Calculated properties

Crystal  Space group  Case  Theory  Remark  top zone-centre optical mode [cm^-1]
W2Mo3Ni  Pmmm, No. 47  -  HSE06 hybrid DFT  without LO-TO splitting  247
BaTaCoO6  P312, No. 149  -  DFT (PBEsol)  without LO-TO splitting  734
Cu2PbSeTe2  Cmc21, No. 36  -  SevenNet-0 (machine-learned potential)  without LO-TO splitting  195
La6AsP4Bi  C2/m, No. 12  -  MACE-MPA-0 (machine-learned potential)  without LO-TO splitting  241
C2F6Hg2O6S2  P-1  at 3 GPa  r2SCAN+D3(BJ)  without LO-TO splitting  1267
In4AlPSb4  R3m, No. 160  -  DFT (PBEsol)  without LO-TO splitting  314
LaTlSeTe  P-6m2, No. 187  -  PET-OMat-S (machine-learned potential)  without LO-TO splitting  167
Zr2Pt6B  Fm-3m, No. 225  -  DFT (PBEsol)  without LO-TO splitting  509
AgNi8CuSn2  P3m1, No. 156  -  MACE-MPA-0 (machine-learned potential)  without LO-TO splitting  214
NbSi5CGe5  P3m1  -  PET-OMat-S (machine-learned potential)  without LO-TO splitting  716
TaRuCo2  P4/mmm, No. 123  +1.2% axial strain in the [100] direction  r2SCAN meta-GGA  without LO-TO splitting  242
Sr2TeI2  R-3m, No. 166  -  MACE-MPA-0+D3(BJ) (machine-learned potential)  without LO-TO splitting  150